Within DFT-r2SCAN, a neutral C interstitial in Y2Zn2In (space group P4/mbm) (30-atom cell) is found to have a DOS within ~0.4 eV of E_F of 0.655 states/eV per atom.

A neutral O interstitial in PtPd8 (space group I4/mmm) (27-atom cell) was studied in DFT-HSE06, where its DOS within ~0.4 eV of E_F equals 1.010 states/eV per atom.

A neutral Pd-site vacancy (VPd) in PdUSb2 (space group #129) (32-atom supercell) was studied in rVV10 (remark: doubtful: the cells may be in different spin or electronic states, so their differences needn't come from the stated change), where its DOS within ~0.4 eV of E_F equals 1.322 states/eV per atom.

Within DFT-PBEsol, Mn3V4GdO12 (space group #204) is found to have a DOS within ~0.4 eV of E_F of 0.777 states/eV per atom, a spin polarization ratio near the Fermi energy of 2.33 % and a largest atomic spin magnetic moment of 6.909 μB.